| Compound | System | Theory | Shortest Cl–Cu interatomic distance involving the solute [Å] | Bader charge on the Cl solute atom [e] | V_Voronoi of the Cl solute [Å3] |
|---|---|---|---|---|---|
| Cl at the fcc Cu Σ5 (210)[001] symmetric tilt GB | most stable site, one solute atom per 0.86 nm² | r2SCAN | 2.20 | -0.62 | 13.9 |